{"formula": "LiCdAsS4", "sg": "I-4", "xc": "r2SCAN+rVV10", "⟨V_Bader⟩(Li) [Å³]": 3.6, "⟨V_Bader⟩(Cd) [Å³]": 19.9, "⟨V_Bader⟩(As) [Å³]": 14.3, "⟨V_Bader⟩(S) [Å³]": 32.4}
{"formula": "LiBa2GaSe4", "sg": "P21/m", "xc": "r2SCAN+rVV10", "⟨V_Bader⟩(Li) [Å³]": 3.8, "⟨V_Bader⟩(Ba) [Å³]": 27.6, "⟨V_Bader⟩(Ga) [Å³]": 13.9, "⟨V_Bader⟩(Se) [Å³]": 37.7}
{"formula": "BaCa₂Ga", "sg": "Cmcm", "xc": "r²SCAN", "⟨V_Bader⟩(Ba) [Å³]": 38.6, "⟨V_Bader⟩(Ca) [Å³]": 25.6, "⟨V_Bader⟩(Ga) [Å³]": 61.4}
{"formula": "Na3LaY2Te6", "sg": "C2/m", "xc": "r2SCAN+rVV10", "⟨V_Bader⟩(Na) [Å³]": 10.2, "⟨V_Bader⟩(La) [Å³]": 23.2, "⟨V_Bader⟩(Y) [Å³]": 16.6, "⟨V_Bader⟩(Te) [Å³]": 49.8}
{"formula": "RaSrMnAmO6", "sg": "F-43m", "xc": "r2SCAN+U", "⟨V_Bader⟩(Ra) [Å³]": 23.4, "⟨V_Bader⟩(Sr) [Å³]": 17.4, "⟨V_Bader⟩(Mn) [Å³]": 6.8, "⟨V_Bader⟩(Am) [Å³]": 14.7, "⟨V_Bader⟩(O) [Å³]": 12.9}
{"formula": "MoCrB₂", "sg": "I4̄m2", "xc": "r²SCAN", "⟨V_Bader⟩(Mo) [Å³]": 12.3, "⟨V_Bader⟩(Cr) [Å³]": 9.1, "⟨V_Bader⟩(B) [Å³]": 8.2}
{"formula": "Sc₂ZrRu₃Si₃", "sg": "Amm2", "xc": "r²SCAN", "⟨V_Bader⟩(Sc) [Å³]": 10.0, "⟨V_Bader⟩(Zr) [Å³]": 12.9, "⟨V_Bader⟩(Ru) [Å³]": 19.4, "⟨V_Bader⟩(Si) [Å³]": 16.3}
{"formula": "RbPuF4", "sg": "Pnma", "xc": "r2SCAN+U", "⟨V_Bader⟩(Rb) [Å³]": 23.9, "⟨V_Bader⟩(Pu) [Å³]": 17.4, "⟨V_Bader⟩(F) [Å³]": 14.1}
{"formula": "Y₂Cu₃Ga", "sg": "Imm2", "xc": "r²SCAN", "⟨V_Bader⟩(Y) [Å³]": 16.4, "⟨V_Bader⟩(Cu) [Å³]": 20.1, "⟨V_Bader⟩(Ga) [Å³]": 22.1}
{"formula": "SrScPt₂", "sg": "P4/mmm", "xc": "r²SCAN", "⟨V_Bader⟩(Sr) [Å³]": 17.7, "⟨V_Bader⟩(Sc) [Å³]": 10.1, "⟨V_Bader⟩(Pt) [Å³]": 27.9}
{"formula": "Hf₃Ni₃Sb₄", "sg": "I4̄3d", "xc": "r²SCAN", "⟨V_Bader⟩(Hf) [Å³]": 14.7, "⟨V_Bader⟩(Ni) [Å³]": 14.8, "⟨V_Bader⟩(Sb) [Å³]": 24.1}
{"formula": "Au₂AgIn", "sg": "Pmmn", "xc": "r²SCAN", "⟨V_Bader⟩(Au) [Å³]": 20.5, "⟨V_Bader⟩(Ag) [Å³]": 16.4, "⟨V_Bader⟩(In) [Å³]": 16.1}
{"formula": "Zr₆MoSb₂", "sg": "P6̄2m", "xc": "r²SCAN", "⟨V_Bader⟩(Zr) [Å³]": 18.0, "⟨V_Bader⟩(Mo) [Å³]": 27.9, "⟨V_Bader⟩(Sb) [Å³]": 31.1}
{"formula": "ZnTe₅", "sg": "Cmmm", "xc": "r2SCAN+rVV10", "⟨V_Bader⟩(Zn) [Å³]": 15.3, "⟨V_Bader⟩(Te) [Å³]": 32.7}
{"formula": "Ni₃Sn₂", "sg": "Pnma", "xc": "r²SCAN", "⟨V_Bader⟩(Ni) [Å³]": 12.6, "⟨V_Bader⟩(Sn) [Å³]": 18.2}
{"formula": "BaMnS₂", "sg": "P4/nmm", "xc": "r2SCAN+rVV10", "⟨V_Bader⟩(Ba) [Å³]": 27.0, "⟨V_Bader⟩(Mn) [Å³]": 11.7, "⟨V_Bader⟩(S) [Å³]": 29.6}
{"formula": "Nb₃Pt₂N", "sg": "P4₁32", "xc": "r²SCAN", "⟨V_Bader⟩(Nb) [Å³]": 12.8, "⟨V_Bader⟩(Pt) [Å³]": 19.2, "⟨V_Bader⟩(N) [Å³]": 10.0}
{"formula": "ZrTi₃Nb", "sg": "C2/m", "xc": "r²SCAN", "⟨V_Bader⟩(Zr) [Å³]": 21.1, "⟨V_Bader⟩(Ti) [Å³]": 15.7, "⟨V_Bader⟩(Nb) [Å³]": 25.4}
{"formula": "Cs2Mg2W3O12", "sg": "P213", "xc": "r²SCAN", "⟨V_Bader⟩(Cs) [Å³]": 35.4, "⟨V_Bader⟩(Mg) [Å³]": 4.7, "⟨V_Bader⟩(W) [Å³]": 11.5, "⟨V_Bader⟩(O) [Å³]": 17.4}
{"formula": "Sr₂MnSnO₆", "sg": "Fm3̄m", "xc": "r2SCAN+U", "⟨V_Bader⟩(Sr) [Å³]": 15.6, "⟨V_Bader⟩(Mn) [Å³]": 6.5, "⟨V_Bader⟩(Sn) [Å³]": 9.1, "⟨V_Bader⟩(O) [Å³]": 12.4}
{"formula": "Pd₈InAl₂", "sg": "C2/m", "xc": "r²SCAN", "⟨V_Bader⟩(Pd) [Å³]": 17.4, "⟨V_Bader⟩(In) [Å³]": 15.0, "⟨V_Bader⟩(Al) [Å³]": 6.1}
{"formula": "CaPd₅In₂", "sg": "I4/mmm", "xc": "r²SCAN", "⟨V_Bader⟩(Ca) [Å³]": 12.0, "⟨V_Bader⟩(Pd) [Å³]": 19.4, "⟨V_Bader⟩(In) [Å³]": 15.3}
{"formula": "Ca₂PdPt₃Ga₄", "sg": "P4̄m2", "xc": "r²SCAN", "⟨V_Bader⟩(Ca) [Å³]": 13.6, "⟨V_Bader⟩(Pd) [Å³]": 20.4, "⟨V_Bader⟩(Pt) [Å³]": 26.5, "⟨V_Bader⟩(Ga) [Å³]": 14.9}
{"formula": "Hf2InP", "sg": "R-3m", "xc": "r²SCAN", "⟨V_Bader⟩(Hf) [Å³]": 15.7, "⟨V_Bader⟩(In) [Å³]": 29.4, "⟨V_Bader⟩(P) [Å³]": 21.5}
{"formula": "LaNi2Sn2", "sg": "P4/nmm", "xc": "r²SCAN", "⟨V_Bader⟩(La) [Å³]": 22.4, "⟨V_Bader⟩(Ni) [Å³]": 16.7, "⟨V_Bader⟩(Sn) [Å³]": 22.9}
{"formula": "WMoBe₄", "sg": "P3̄m1", "xc": "r²SCAN", "⟨V_Bader⟩(W) [Å³]": 22.2, "⟨V_Bader⟩(Mo) [Å³]": 17.5, "⟨V_Bader⟩(Be) [Å³]": 5.6}
{"formula": "NaMoO3(IO3)", "sg": "P21", "xc": "r²SCAN", "⟨V_Bader⟩(Na) [Å³]": 8.7, "⟨V_Bader⟩(Mo) [Å³]": 9.1, "⟨V_Bader⟩(I) [Å³]": 19.1, "⟨V_Bader⟩(O) [Å³]": 16.2}
{"formula": "Sc₃SeS₂", "sg": "Immm", "xc": "r²SCAN", "⟨V_Bader⟩(Sc) [Å³]": 11.0, "⟨V_Bader⟩(Se) [Å³]": 28.0, "⟨V_Bader⟩(S) [Å³]": 25.2}
{"formula": "Nb₃SeIBr₃Cl₃", "sg": "P3m1", "xc": "r2SCAN+rVV10", "⟨V_Bader⟩(Nb) [Å³]": 13.8, "⟨V_Bader⟩(Se) [Å³]": 28.7, "⟨V_Bader⟩(I) [Å³]": 37.1, "⟨V_Bader⟩(Br) [Å³]": 31.4, "⟨V_Bader⟩(Cl) [Å³]": 26.6}
{"formula": "BaSrAs₂", "sg": "P6̄2m", "xc": "r2SCAN+rVV10", "⟨V_Bader⟩(Ba) [Å³]": 29.9, "⟨V_Bader⟩(Sr) [Å³]": 21.7, "⟨V_Bader⟩(As) [Å³]": 40.5}
{"formula": "SrZrF₆", "sg": "Cmme", "xc": "r²SCAN", "⟨V_Bader⟩(Sr) [Å³]": 16.7, "⟨V_Bader⟩(Zr) [Å³]": 9.2, "⟨V_Bader⟩(F) [Å³]": 14.0}
{"formula": "Y₂Cu₂Zn", "sg": "Immm", "xc": "r²SCAN", "⟨V_Bader⟩(Y) [Å³]": 17.1, "⟨V_Bader⟩(Cu) [Å³]": 20.9, "⟨V_Bader⟩(Zn) [Å³]": 21.8}